Simulation summary

[r2SCAN+rVV10] monoclinic Na4EuSi2Se6 (C2): electron density of states mass = 0.91 m_e, effective density of conduction states at 300 K = 2.2e+19 per cm³, distance to the next conduction band of its spin = 0.30 eV, distance to the conduction bottom of the other spin = 0.22 eV, hole density of states mass = 32 m_e, effective density of valence states at 300 K = 4.6e+21 per cm³
[r2SCAN+rVV10] monoclinic BaYAgS3 (P21/m): electron density of states mass = 0.62 m_e, effective density of conduction states at 300 K = 1.2e+19 per cm³, distance to the next conduction band = 0.42 eV, hole mass = 1.2 m_e, hole density of states mass = 1.9 m_e, effective density of valence states at 300 K = 6.8e+19 per cm³